Simulation summary

DFT (LDA) predicts that TbB₄ in P4/mbm has an energy of formation of -0.64 eV/atom. When CuN3 (I41/a) is measured, the formation enthalpy is 281.2 kJ/mol, or 0.7286 eV/atom. r2SCANh gives CuN₃ in I4₁/a an energy of formation of 0.61 eV/atom. LAK predicts that CsDyZnTe₃ in Cmcm has an energy of formation of -1.24 eV/atom. In experiments on Be3Al2Si6O18 (P6/mcc), the formation enthalpy is -9007 kJ/mol (beryl, 298 K). B3LYP gives beryl (Be₃Al₂Si₆O₁₈) an energy of formation of -3.12 eV/atom.